DFT results

compound & symmetry & method & remark & excess enthalpy over a mechanical mixture of C2/m MgZr$_{2}$N and C2/m MgHf$_{2}$N [meV atom⁻¹] \\
\hline
monoclinic Hf5 Mg3 N3 Zr1 & Cm & HSE06 & doubtful & -1.459 \\